reconstruction of clean monoclinic HfO2(001) in which 2 Cl were then put in place of O at 0.9 per nm², recoil ejection of HfCl from the surface, single-trajectory MD, 20.65 eV recoil of the whole HfCl group along the outward surface normal, 4 Hf-O bonds to the surface, Hf 1.77 Å below the highest atom, 1.06 nm² cell, 0 K, departing fragment including ligands taken along by the kicked atoms and excluding any that broke off
functional: r2SCAN molecular dynamics
remark: may be off, as the trajectory didn't conserve energy well
kinetic energy of the departing fragment along the normal (at 117.64 fs): 4.46 eV
kinetic energy of the departing fragment along the normal (at 144.55 fs): 3.07 eV
kinetic energy of the departing fragment along the normal (at 177.55 fs): 1.80 eV
kinetic energy of the departing fragment along the normal (at 222.55 fs): 1.45 eV
kinetic energy of the departing fragment along the normal (at 273.54 fs): 0.77 eV

hydrogen-terminated silicon (111) surface (one H per topmost atom) after replacing 7.8 hydrogen atoms per square nanometer with iodine, recoil ejection of SiI from the surface, kick along the outward normal to the group SiI as a whole, which has 3 Si-Si bonds to the surface and whose Si lies 2.45 Å below the highest atom, 1.15 nm² cell at 0 K, one trajectory after a recoil of 29.07 eV, the departing fragment being the kicked atoms with any ligands that hung on them, less any that have broken away
functional: r2SCAN molecular dynamics
kinetic energy of the departing fragment along the normal (at 64.35 fs): 21.21 eV
kinetic energy of the departing fragment along the normal (at 74.16 fs): 20.68 eV
kinetic energy of the departing fragment along the normal (at 121.66 fs): 1.64 eV
kinetic energy of the departing fragment along the normal (at 137.27 fs): 1.64 eV